DFT results

| crystal | space group | case | theory | remark | result |
|---|---|---|---|---|---|
| Sr4S3 | R-3m | - | r2SCAN | - | density 3.33 g cm⁻³; E_compound − E_competing phases 134 meV atom⁻¹; cohesive energy (E_coh) 4.27 eV per atom; DOS at EF 0.17 per eV per atom |
| NaV3O6 | P6_3/m | - | r2SCAN | - | ΔEf -2.57 eV per atom |
| alpha-MnTe2O5 | - | (001) surface | r²SCAN+U | - | surface formation energy 0.65 J m-2 |
| Ag4NiTe4 | P-1 | - | r²SCAN+rVV10 | the magnetic order is undecided | maximum atomic magnetic moment μ_max 0.51 μ_B; Js 0.02 T; Fermi-level spin polarization magnitude 18 %; energy change from FM to the most stable non-FM ordering 0.0 meV per magnetic atom |
| Cr3NiGe4 | R3 | - | r2SCAN | - | ΔEf 0.03 eV per atom |
| AlPO4 | Pm | - | DD-RSH-CAM | - | calculated excess of the smallest direct bandgap over the fundamental bandgap at the DD-RSH-CAM level 0.00 eV |
| LiMgHfNbO6 | R3 | - | r2SCAN | - | shear modulus μ 62 GPa; tensile modulus 161 GPa |
| In2RuNbO8 | P2/c | - | r2SCAN | - | net magnetization 0.00 μB/atom |
| WO3(N2O4) | P2_1 | - | r²SCAN+rVV10 | - | density 4.14 g cm⁻³; cohesive energy (E_coh) 4.85 eV per atom |
| CrIrPt2 | P4/mmm | - | r2SCAN | - | density 18.27 g cm⁻³; cohesive energy (E_coh) 5.74 eV per atom; DOS at EF 1.055 per eV per atom |
| Mo7Si3 | P2/m | - | r2SCAN | - | density 8.56 g cm⁻³; E_compound − E_competing phases 181 meV atom⁻¹; cohesive energy (E_coh) 5.52 eV per atom; DOS at EF 0.54 per eV per atom |
| 2H-MoS2 | P6_3/mmc | - | HSE06 | - | calculated direct band gap 2.12 eV; calculated Eg (with SOC) 1.44 eV |